## diamond cubic Si (space group Fd-3m, #227), molybdenum in an interstitial position, charge +1, spin 1/2, about C3v symmetry, nucleus: Mo with 10 Si at 2.43 to 2.80 Å, part of the defect and with the most spin
PBEsol on HSE06 geometries results
remark: transition-metal guests' couplings missed their lab check; sensitive to the k-mesh; rough, as it's sensitive to the k-mesh; the orbital term is left out, and may be large
isotropic ⁹⁵Mo hyperfine coupling a: 6.54 MHz
axial ⁹⁵Mo hyperfine coupling b (A∥ = a + 2b): -3.36 MHz